CrWSe4 (P-6m2) by r2SCAN+rVV10 → E_form -0.57 eV per atom
SrPdIn3 (Pnma) by r2SCAN → E_form -0.59 eV per atom